{"compound": "Si-I", "system": "Ga_{Si}–Al_{Si} complex, charge -1, spin 1/2, about C3v symmetry, nucleus: Si with 4 Si at 2.35 to 2.36 Å, 6.09 Å from the atom with the most spin, mean of 3 alike", "method": "DD-PBE0 on HSE06 geometries", "∫(ρ↑ − ρ↓) dV over the atom's Voronoi cell [electrons]": 0.025}
{"compound": "4H-SiC", "system": "V_{C}–Si_{C} complex, 4H polytype, charge -1, spin 1/2, on the quasi-cubic site of C and the quasi-cubic site of C, about C1 symmetry, nucleus: Si with 4 C at 1.87 to 1.89 Å, 3.17 Å from the atom with the most spin", "method": "DD-PBE0 on HSE06 geometries", "∫(ρ↑ − ρ↓) dV over the atom's Voronoi cell [electrons]": 0.005}
{"compound": "m-HfO2", "system": "point defect Na_{Hf}, charge -2, spin 1/2, about C1 symmetry, nucleus: Hf with 7 O at 1.98 to 2.28 Å, 4.68 Å from the atom with the most spin", "method": "PBEsol on HSE06 geometries", "remark": "this charge is never the stable one", "∫(ρ↑ − ρ↓) dV over the atom's Voronoi cell [electrons]": 0.001}
{"compound": "beta-Si3N4", "space_group": "P6_3/m, #176", "system": "V_{N}–P_{Si} complex, charge -1, spin 1/2, on the N site with 3 Si at a mean 1.74 Å, about C1 symmetry, nucleus: Si with 4 N at 1.73 to 1.74 Å, 5.03 Å from the atom with the most spin", "method": "r²SCAN on HSE06 geometries", "remark": "this charge is never the stable one", "∫(ρ↑ − ρ↓) dV over the atom's Voronoi cell [electrons]": 0.014}